formula; system; method; remark; infrared intensity (per cell, field normal to the surface) [km/mol]
α-cristobalite SiO₂(101) slab bearing 4.9 single silanols (≡Si-OH) per square nanometer of surface; "band of the bend of OH bonded to Si (mixed with the Si-O stretch of OH bonded to Si; motion of the slab's own bonds; the higher in wavenumber of 2 such; one mode per cell) at the reacting site before the step O-MoCl4* + H2O → O-MoCl3(OH)* + HCl (earlier: MoCl5 binds at O-H and loses Cl as HCl), 1.6 nm² cell"; PBEsol; not checked against measurements; 15